## BaMg2ZnGa (space group I4mm)
PBEsol results
energy of formation: -0.24 eV per atom

## AuCu (space group I41/amd)
BLYP results
energy of formation: 0.00 eV per atom
experiment: AuCu (phase not stated): formation enthalpy = -4.46 kcal/mol (298.15 K)

## GaAlAs2 (space group Pmm2), with the lattice vectors of GaAlP2
DD-r2SCANH results
calculated smallest direct gap: 2.004 eV

## TlAgTe (space group P-6m2)
PBEsol results
shear modulus (Hill average): 12.87 GPa
Young's modulus (Hill average): 34.58 GPa
elastic constant C11: 82.67 GPa
elastic constant C12: 58.97 GPa
elastic constant C13: 18.09 GPa
elastic constant C33: 33.83 GPa

## TaW2Nb (space group F-43m)
PBEsol results
energy of formation: -0.08 eV per atom

## Ti3RuAl2 (space group P4/mmm)
r²SCAN results
volume: 15.4 Å³ per atom

## Sc2InAl2N5 (space group R-3m)
SCAN results
remark: doubtful: it includes the strain energy of another functional's geometry
energy of formation: -1.38 eV per atom

## ZrNiB4 (space group Cmmm)
PBEsol results
calculated band gap: 0.00 eV

## CaClI (space group C2/m), +3% uniaxial strain along [001], other dimensions held
r2SCAN+D3(BJ) results
remark: without LO-TO splitting
top optical phonon: 236 cm⁻¹

## Cu2CdSnTe3S (space group Cm)
GW (G₀W₀@HSE06) results
calculated band gap: 0.59 eV

## SiGe (space group Fmmm), -0.5% (001) biaxial strain
Tersoff (force field) results
remark: doubtful: it relaxed to a cell whose proportions differ from the given one's by over 8%
volume: 22.4 Å³ per atom

## Al2BP2As (space group P3m1)
LDA results
remark: without LO-TO splitting
top optical phonon: 702 cm⁻¹

## BaMg2Cu2 (space group I4/mmm)
HSE06 results
density of states within about 0.2 eV of the Fermi level: 0.462 states/eV per atom

## AgAu3Al (space group Cm)
EAM (force field) results
remark: doubtful: it relaxed to a cell whose proportions differ from the given one's by over 8%
bulk modulus: 134 GPa

## SbAlF6 (space group R-3), with the lattice vectors of IrAlF6
rev-vdW-DF2 results
calculated smallest direct gap: 4.317 eV

## NaLaIn2I6 (space group R3)
r²SCAN results
calculated band gap: 2.72 eV

## Cd5MgS4Se2 (space group Pmm2)
PBEsol results
volume: 25.4 Å³ per atom

## α-Zr (space group P63/mmc), applied [11-20]–[0001] shear of +4.5%
r²SCAN results
resistivity at 300 K: 47.1 μΩ cm
experiment: unstrained Zr (hcp, P63/mmc): resistivity = 40 μΩ cm (293 K)

## Ca2CuAl3 (space group R-3m)
PBEsol results
energy of formation: -0.30 eV per atom

## WVS3Se (space group P3m1), +1.5% biaxial strain in the (0001) plane, other dimensions held
HSE06+D3(BJ) results
net moment: 0.17 μB per atom

## Pb3CdS2Se2 (space group R3m), -1.5% uniaxial strain along [11-20]
r²SCAN results
lowest optical phonon at the zone centre (negative if imaginary): 35.74 cm⁻¹

## Mg2Cd3S3Se2 (space group R3m), +3% biaxial strain in the (0001) plane
HSE06 results
volume: 26.7 Å³ per atom

## KBaP (space group F-43m)
PBEsol+D3(BJ) results
bulk modulus: 29 GPa

## Si4C3Ge (space group P-43m), +3% biaxial strain in the (001) plane
PBEsol+D3(BJ) results
remark: doubtful: the k-mesh, or the interpolation on it, may be too coarse
density of states within about 0.2 eV of the Fermi level: 0.140 states/eV per atom